Crystal; Symmetry; System; Theory; Remark; Surface energy per unit area [J/m²]
Rb2KCoH6; Fm-3m; (110) surface, 11.7 Å film; PBEsol; -; 0.40
(11-20)-oriented Rh2Ir7 surface; P-31m; film thickness 7.0 Å; HSE06; doubtful: it includes the strain energy of another functional's geometry; 3.11